Simulation summary

Compound, Space group, Case, Theory, Remark, Highest power factor over relaxation time (300 K) [×10¹⁰ W/(m K² s)], Highest power factor over relaxation time (600 K) [×10¹⁰ W/(m K² s)], Highest power factor over relaxation time (900 K) [×10¹⁰ W/(m K² s)]
KNaMg2Si4O10F2, "C2/m, No. 12", electron carriers, r2SCAN + SOC, -, 2.9, 8.1, 14
AgInTeS4, "Imma, No. 74", hole transport, r2SCAN + SOC, "The undoped crystal's own electrons and holes change the coefficient by 10 μV/K or more up to 10¹⁸ per cm³ at 600 K and up to 10¹⁹ at 900 K, and the second set's often at heavier doping and lower temperature too. Those values, of which some even have their sign reversed, hang on the gap, and on giving electrons and holes the same relaxation time. r2SCAN usually makes a gap too narrow. HSE06 gives these bands a gap of 1.16 eV", 25, 41, 45
TlTmSe2, "R-3m, No. 166", electron carriers, HSE06 hybrid DFT, -, 15, 41, 79
double perovskite barium indium niobate, -, hole transport, HSE06 + SOC, -, 37, 70, 87